DFT results

As2CaPd2 [I4/mmm] by vdW-DF => formation energy from the elements -0.67 eV atom⁻¹
SbTi3 [Pm-3n] by GGA-PBEsol => formation energy from the elements -0.44 eV atom⁻¹
rutile tin(IV) oxide, relaxed from the rutile structure by MACE-MPA-0 (machine-learned potential) => formation energy from the elements -1.82 eV atom⁻¹; vs experimental value: formation enthalpy -581 kJ/mol (tetragonal, 293 K)
Pt2GeSi [P4/mmm] by GGA-PBEsol => formation energy from the elements -0.29 eV atom⁻¹